DFT results

the gas-phase ligand exchange Cu(Me-amd) + AlCl3 → CuCl + Al(Me-amd)Cl2, Me-amd: N,N'-dimethylacetamidinate | r²SCAN-D4//ωB97X-D3(BJ) (remark: not checked against measurements) | enthalpy change at 298 K from the separated reactants to the singlet activated complex of step 2 of 2 -232.1 kJ mol⁻¹
the gas-phase ligand exchange MoOF4 + Al(CH3)3 → MoO(CH3)F3 + Al(CH3)2F | PBE0-D3(BJ)//ωB97X-D3(BJ) (remark: not checked against measurements) | enthalpy change at 298 K from the separated reactants to the singlet activated complex of step 2 of 2 -55.1 kJ mol⁻¹
ligand redistribution Co(CH₂CHCH₂)(CO)₃(g) + BH₃(g) → CoH(CO)₃(g) + BH₂CH₂CHCH₂(g) | PW6B95-D3(BJ)//ωB97X-D3(BJ) (remark: not checked against measurements) | enthalpy change at 298 K from the separated reactants to the singlet activated complex of step 1 of 2 38.9 kJ mol⁻¹
the gas-phase reaction Si(OCH3)3(CH2CH2CH3) + cyclo[OSiH2OSiH2OSiH2] → Si(OCH3)2(CH2CH2CH3)(OSiH2OSiH2OSiH2OCH3), second reactant: a molecular model of a siloxane ring of three Si; surface modeled: silica | PW6B95-D3(BJ)//ωB97X-D3(BJ) (remark: not checked against measurements; a lower saddle may exist) | enthalpy change at 298 K from the separated reactants to the singlet activated complex of step 2 of 2 25.3 kJ mol⁻¹
gas-phase ligand exchange Ru(EtCp)2 + Al(CH3)3 → Ru(EtCp)(CH3) + Al(EtCp)(CH3)2 | PBE0-D3(BJ)//ωB97X-D3(BJ) (remark: not checked against measurements) | enthalpy change at 298 K from the separated reactants to the singlet activated complex of step 1 of 2 133.2 kJ mol⁻¹
the gas-phase ligand exchange Ni(CH2CHCH2)2 + AlH3 → NiH(CH2CHCH2) + AlH2(CH2CHCH2) | PBE0-D3(BJ)//ωB97X-D3(BJ) (remark: not checked against measurements) | enthalpy change at 298 K from the separated reactants to the singlet activated complex of step 2 of 2 -103.5 kJ mol⁻¹
gas-phase reaction WCl5 + Si(NH2)4 → W(NHSi(NH2)3)Cl4 + HCl, second reactant: a molecular model of an amino group; surface modeled: silicon nitride | ωB97M-V//ωB97X-D3(BJ) (ωB97X-V for some structures) (remark: not checked against measurements; another of the model's groups binds in the highest saddle, which may lie too low; a far lower saddle may exist; strong spin-orbit coupling is left out) | transition-state enthalpy at 298 K (relative to the separated reactants, doublet path, step 2 of 2) -47.1 kJ/mol
ligand redistribution WOCl₄(g) + Al(CH₃)₃(g) → WO(CH₃)Cl₃(g) + Al(CH₃)₂Cl(g) | ωB97M-V//ωB97X-D3(BJ) (remark: not checked against measurements) | enthalpy change at 298 K from the separated reactants to the singlet activated complex of step 1 of 2 -44.4 kJ mol⁻¹
ligand redistribution Rh(CH₂CHCH₂)(CO)₂(g) + BH₃(g) → RhH(CO)₂(g) + BH₂CH₂CHCH₂(g) | r²SCAN-D4//ωB97X-D3(BJ) (remark: not checked against measurements) | enthalpy change at 298 K from the separated reactants to the singlet activated complex of step 1 of 2 -25.7 kJ mol⁻¹
gas-phase oxidative addition Cu(hfac) + Si2H6 → Cu(SiH3)2(hfac), hfac: hexafluoroacetylacetonate | ωB97M-V//ωB97X-D3(BJ) (remark: this method missed its lab check on activation energies) | enthalpy change at 298 K from the separated reactants to the singlet activated complex of step 2 of 2 -80.2 kJ mol⁻¹
gas-phase ligand exchange Ir(acac)(cod) + AlH3 → IrH(cod) + AlH2(acac), acac: acetylacetonate, cod: 1,5-cyclooctadiene | PW6B95-D3(BJ)//ωB97X-D3(BJ) (remark: not checked against measurements) | enthalpy change at 298 K from the separated reactants to the singlet activated complex of step 2 of 2 -172.9 kJ mol⁻¹
reaction of MoO₂Br₂ with N₂H₄ to form MoO₂(NH₂NH)Br and HBr in the gas phase | PBE0-D3(BJ)//ωB97X-D3(BJ) (remark: the same calculation in ωB97M-V missed its lab check on activation energies) | enthalpy change at 298 K from the separated reactants to the singlet activated complex of step 2 of 2 -11.8 kJ mol⁻¹